orthorhombic Ti3Ir2NiGaSi2 [Amm2, orthorhombic] / DFT (PBEsol) / longitudinal speed of sound in a polycrystal: 5.858 km/s / transverse speed of sound in a polycrystal: 3.092 km/s / elastic Debye temperature: 428.6 K
tetragonal CaSi3 [I4/mmm, tetragonal], As_{Si} (site 2 of 2), substitution level 1/48 / r2SCAN meta-GGA / substitution energy: -0.45 eV
In4Al3GaS6Se2, 2D slab / TPSS / mean electron effective mass: 0.33 electron masses
MnBiSe2Br, (001) film, about 13 Å thick, with As for the outermost Bi / HSE12 / largest spin moment on one atom: 4.576 μB